1. NbWCSi in R3m, #160: DFT-PBE DOS within ~0.2 eV of E_F 0.789 states/eV per atom, average Fermi velocity 3.927 10⁵ m/s
2. rutile chromium dioxide, +1% uniaxial strain along [001]: PBEsol+U DOS within ~0.2 eV of E_F 0.129 states/eV per atom, spin polarization ratio near the Fermi energy 100 %, highest spin moment of any atom 2.343 μB